First-principles data

the reaction NbBr5(g) + 13/2 SiH2I2(g) → NbSi2(s) + 5/4 SiBr4(g) + 13/4 SiI4(g) + 13/2 H2(g); optB88-vdW//rev-vdW-DF2 (remark: this method missed its lab check, putting depositions too far uphill); electronic reaction energy ΔEr: -1.49 eV; thermodynamic driving force as ΔG of reaction at 200 °C, each gas at 1 bar: -2.74 eV; thermodynamic driving force as ΔG of reaction at 300 °C, each gas at 1 bar: -2.96 eV; thermodynamic driving force as ΔG of reaction at 400 °C, each gas at 1 bar: -3.19 eV
gas-phase electron-impact dissociative ionization e + C₂HF₅ → CHF₂CF₂⁺ + F + 2e, parent molecule: pentafluoroethane; PBE0-D3(BJ)//ωB97X-D3(BJ); thermochemical reaction threshold ΔE(0 K): 14.16 eV
gallium(III) nitride, Rh_Ga center, net spin moment: 0 μB for charge +2, 1 μB for charge +1; DD-r2SCAN (remark: such values missed their lab check); vertical emission energy for radiative electron capture at charge state +2: 2.01 eV; vertical photoionization energy for electron emission from charge state +1: 3.25 eV; vertical emission energy for radiative capture of a hole by the defect in charge state +1: 0.44 eV; optical ionization energy (vertical) for hole detrapping from charge +2: 1.68 eV
amorphous form of Ga₂O₃, O atom (bonded to 3 Ga at 1.80 to 1.96 Å), quenched structure 2, no defects; r2SCAN meta-GGA (remark: such values missed their lab check; a learned potential made the glass); nuclear quadrupole coupling constant C_Q of ¹⁷O: 4.98 MHz; η (EFG): 0.59
monoclinic ordered Sc₀.₁₂₅Al₀.₈₇₅N (Cm), Mg_Sc center, chemically ordered alloy; HSE06 hybrid DFT (remark: the host's gap may be too narrow; not checked against measurements); E(0/-) - E_VBM: 0.85 eV; E_CBM - E(0/-): 4.52 eV
SiH₄* dissociation to SiH₃* + H* on the CoSi(100) surface exposing both Co and Si; optB88-vdW//rev-vdW-DF2 (remark: not checked against measurements); ΔE of reaction with adsorbates at infinite separation: -0.27 eV
4H-silicon carbide, Feᵢ center, 4H host, orientation-averaged, 1×10²⁰ defects per cm³ in charge state +2, scattering by free electrons and holes omitted; HSE06 (partly with r2SCAN force constants) + T-matrix and Boltzmann transport (remark: the same calculation in r2SCAN missed its lab check on dopants that give free carriers; the defect's scattering is probably a little low); lattice thermal conductivity κL at 300 K with the defect modeled as a massless force-constant perturbation: 356 W/mK
water-induced Ge–O bond scission in aqueous GeCl(OH)₂-OGeH₃ (a molecular model of GeO₂), microsolvated by 3 additional waters, in pure water, associative channel; ωB97M-V/SMD//B3LYP-D4 (remark: this method missed its lab check; in ωB97M-V/SMD it lies below a neighboring minimum, so is no barrier from that side); G(TS2) − G(separated reactants) for H transfer at 25 °C: 20.9 kJ mol⁻¹; G(TS3, H transfer) − G(isolated reactants) at 25 °C: 11.9 kJ mol⁻¹
SiH₂I₂/amorphous SiO₂ adsorption system, dried surface with strained, exposed silicon and 1.4 free OH per nm², coverage 0.69 per nm², reacted: split into SiHI2 (on O) and H (on Si), 1 Si-H bond opened; HSE06-D3//r2SCAN+rVV10 (remark: the same calculation in r2SCAN+rVV10 missed its lab check; one small patch, and a learned potential made the glass; the surface is metastable, as it has a lower form; other products may be lower); adsorption energy with surface reaction, referenced to the gas-phase molecule (exothermic negative): -3.21 eV
pair of Mo(110) electrodes separated by amorphous Al₂O₃, model's 4 Mo atoms bonded to ten Mo and two Al in the electrode in a stack; PBEsol on r2SCAN geometries (remark: atoms' shifts narrowly missed their lab check; one small model of the interface; the stack has a lower, rebuilt form); average initial-state shift of the molybdenum 3d binding energy with respect to its mean value inside the electrode: -0.24 eV; lowest Mo 3d binding energy shift in the initial-state approximation, relative to the average binding energy in the electrode interior: -0.39 eV; maximum initial-state Mo 3d binding energy minus the mean value inside the electrode: -0.10 eV
rhombohedral indium gallium zinc oxide (R3m), Ca_Zn center, ordered structure, neutral charge state, defect concentration 1×10²⁰ cm⁻³; PBEsol (partly with r2SCAN force constants) + T-matrix and Boltzmann transport (remark: the same calculation in r2SCAN missed its lab check; the real, disordered material conducts heat much less well); lattice thermal conductivity perpendicular to the c axis at 300 K: 23.1 W/mK; c-axis lattice thermal conductivity κL at 300 K: 17.3 W/mK
(213̄1) twin in hcp Ru doped with H at the boundary, A = 0.93 nm² per solute; GGA-PBEsol (remark: the same calculation in r2SCAN missed its lab check); segregation energy at the most stable site, relative to an interstitial site in bulk Ru (negative = favorable segregation): -0.42 eV